Computed values

crystal, space group, theory, remark, maximum zone-center phonon frequency (no LO-TO splitting) [cm^-1]
1T-hafnium diselenide, P-3m1, rev-vdW-DF2, without LO-TO splitting, 215
Hf2ZrGe3N8, P1, MACE-MPA-0 (machine-learned potential), without LO-TO splitting, 706
rock-salt hafnium carbide, -, GGA-PBE, without LO-TO splitting, 424
yttrium hexaboride, Pm-3m, r²SCAN, without LO-TO splitting, 1354